Simulation summary

Within B3LYP, Au1 Cd1 Cs1 S2 (space group No. 67) (cell and ions relaxed in r2SCAN+rVV10) is found to have a theoretical E_g of 3.5 eV. When Au1 Cd1 Cs1 S2 (orthorhombic) is measured, the band gap is 3.06 eV.
LiBa4Ta3O12 (space group P63mc) was studied in revPBE (remark: of the electrons alone, at long wavelengths), where its refractive index (RI) equals 2.14 and its double refraction equals 0.0756.